r2SCAN gives Pr2(CN2)NBr [Cmmm] (remark: 4f levels left out) an E_above_hull of 0.0 meV per atom and a density of 5.39 g/cm3.

r2SCAN shifted to the HSE06 gap predicts that Li2TcGaH6 [Cm] has a long-wavelength limit of the optical refractive index n∞ of 2.16, an optical dielectric constant of 4.68, an index of refraction at 589 nm of 2.27, a long-wavelength birefringence of 0.564, an optical anisotropy Δn (589 nm) of 0.701 and an Abbe's number of 14.

r2SCAN+rVV10 predicts that AgTe2Se3 [I4/mmm] has an occupation n_4p per Se atom of 4.4 and an occupied Se 4p band centre relative to EF of -3.54 eV.

r2SCAN gives BaPt2Zn [R-3m] an interband ε2 at 3 eV of 9.1 and an interband ε2 at 5 eV of 5.4.

r2SCAN predicts that SrCrTeO6 [P312] has an elastic stiffness C11 of 231 GPa, an elastic stiffness C12 of 115 GPa, an elastic stiffness C13 of 54.5 GPa, an elastic stiffness C33 of 116 GPa, an elastic stiffness C44 of 41.4 GPa and an elastic stiffness C15 of -19.7 GPa.

r2SCAN shifted to the HSE06 gap gives Li2CuHfO4 [I-4m2] a long-wavelength limit of the optical refractive index n∞ of 2.16, an optical dielectric constant of 4.65, an index of refraction at 589 nm of 2.29, a long-wavelength birefringence of 0.367, an optical anisotropy Δn (589 nm) of 0.510 and an Abbe's number of 8.9.

r2SCAN+rVV10 shifted to the HSE06 gap predicts that Rb3NaCu2P2 [Pm] has a refractive index for 589 nm light polarised at an angle of 35° to the a-axis of 2.57, a refractive index (589 nm, 50° from c) of 3.06 and a nb(589 nm) of 3.70.

r2SCAN+rVV10 gives C6H16Br4N2Pb [P21/c] an elastic stiffness C44 of 6.7 GPa, an elastic stiffness C55 of 5.1 GPa, an elastic stiffness C66 of 2.0 GPa, an elastic stiffness C15 of 4.0 GPa, an elastic stiffness C25 of -0.6 GPa and an elastic stiffness C35 of -2.9 GPa.